DFT results

Compound & Symmetry & Functional & Lowest Γ-point phonon frequency excluding acoustic modes (imaginary reported as negative) [1/cm] \\
\hline
Si4S7O & P1, #1 & MACE-MPA-0 (machine-learned potential) & 38.64 \\